Calculations on a neutral Ni-site vacancy in L12 Ni$_3$Fe (Pm-3m, No. 221) (iron-rich, 32 atoms/cell) with PET-OMat-S (machine-learned potential) yield a formation energy of 1.65 eV.
With AM05, we obtain for a neutral Ru self-interstitial in η-Zr$_4$Ru$_2$N (28-atom simulation cell, with respect to the elemental phases) (remark: doubtful: it includes the strain energy of another functional's geometry) a formation energy of 4.36 eV.
Calculations on a neutral Se-site vacancy (site 4 of 6) in HfTaSe$_3$Te (Pm, No. 6) (24-atom simulation cell, with respect to the elemental phases) with r2SCAN+D3(BJ) yield a formation energy of 3.94 eV.
With DFT-PBEsol, we obtain for a neutral Si-on-N antisite defect in chalcopyrite MgSiN$_2$ (32-atom simulation cell, with respect to the elemental phases) a formation energy of 7.72 eV.